Calculated properties

According to DFT (r2SCAN), Hf3CN2 (space group P-62m) has a ρ_calc of 12.97 g/cm^3, an avg. NN distance rNN of 2.314 Å, a cell parameter a of 5.433 Å, a unit cell dimension c of 2.882 Å and an average distance from the Hf site to its 6 nearest neighbors of 2.314 Å.

According to DFT (r2SCAN), SSc2Se2 (space group #71) has a volume of 23.3 Å3/atom.

According to DFT (PBEsol), Al2AsIn2Sb3 (space group #115) has a volume of 30.2 Å3/atom.

At the DFT (r2SCAN) level, Br3CsIn (space group #44) (-4.5% equibiaxial strain in (001)) shows a frequency of the lowest Γ-point optical mode (negative values denote imaginary frequencies) of 17.82 cm⁻¹, a ⟨ε∞⟩ of 2.955 and a zero-frequency electronic refractive index (directional average) of 1.719.